DFT-LDA run on FeB-type TiSi finished: V/N = 14 A^3/atom
PBE+D3(BJ) run on ordered Sn0.5Si0.5S2 (space group P-4m2) finished: cell parameter a = 3.532 angstrom, unit-cell parameter c = 10.99 angstrom